Simulation summary

Within r²SCAN, a Zn atom (with a share of the trapped electrons; neighbours O at 1.93, 1.95 and 2.02 Å; nearest metal In at 2.64 Å; 2.88 Å from the defect) at interstitial H (charge -1; as a hydroxyl; nearest metals Zn at 2.4 Å, Zn at 2.6 Å, Zn at 2.7 Å, Zn at 2.7 Å and Zn at 2.9 Å) in amorphous In-Zn oxide (In:Zn = 1:1) (remark: not checked against measurements; a learned potential made the glass; it may ionize in a larger cell; metals trap two of the electrons, and in HSE06 such forms are almost never as stable as charge +1; includes a lasting rearrangement of the glass; without the cell's charged background, about 0.2 eV higher per unit of positive charge; with the core hole its sign may differ) is found to have a Zn 1s binding energy shift without final-state effects, relative to the Zn average in the defect-free film of 0.24 eV and a ΔE$_{B}$(Zn 1s, initial state) with respect to the same site in the defect-free cell of 0.63 eV. An O atom (neighbours Ga at 1.87 Å (which has 4 O), In at 2.12 Å (4 O), In at 2.16 Å (5 O); 2.61 Å from the defect) at an O vacancy holding one H (charge +1; as H on metal; the missing O was bonded to 2 In, 1 Ga and 1 Zn; nearest metals Ga at 1.8 Å, In at 2.2 Å, In at 2.3 Å, Zn at 2.4 Å and In at 3.6 Å) in amorphous InGaZnO$_{4}$ cooled from the melt at 270 K/ps was studied in r2SCAN ΔSCF (remark: not checked against measurements; a learned potential made the glass; without the cell's charged background, about 0.2 eV higher per unit of positive charge), where its core-electron binding energy shift ΔCEBE of O 1s from the O mean in the defect-free film equals 0.58 eV.